With a mean-field microkinetic model on RPBE//rev-vdW-DF2 (worse than guessing on published processes), we obtain for thermal ALD of Cu on Cu(111) from Cu(P(CH3)3)(acac), then Zn(C2H5)2 (doses: 10 Pa for 2 s then 100 Pa for 10 s, with 5 s purges, acac: acetylacetonate) (remark: this model missed its lab check; the model has no sink for the precursor's carbon, so any that stays limits growth; no growth of Cu; that may be false, as this functional puts deposition too far uphill) a net growth per cycle (GPC) of Cu at 100 °C of 0.00 atoms/nm², a net growth per cycle (GPC) of Cu at 200 °C of 0.00 atoms/nm², a net growth per cycle (GPC) of Cu at 300 °C of 0.00 atoms/nm² and a net growth per cycle (GPC) of Cu at 400 °C of 0.00 atoms/nm².